Simulation summary

compound  symmetry  functional  result
MgZr6Bi2  P-62m  DFT-PBEsol  lowest zone-center optical phonon frequency (negative if imaginary) 72.69 cm⁻¹
Pd2AuGa2  P4/mbm, #127  PET-OMat-S (machine-learned potential)  lowest zone-center optical phonon frequency (negative if imaginary) 10.41 cm⁻¹
SrCl4  P-1, #2  DFT-PBEsol  lowest zone-center optical phonon frequency (negative if imaginary) 40.83 cm⁻¹; ⟨ε_∞⟩ 3.569; n_∞ (orientational average) 1.889
Cd2Hg2SSe3  P3m1, #156  Stillinger-Weber (force field)  lowest zone-center optical phonon frequency (negative if imaginary) 37.27 cm⁻¹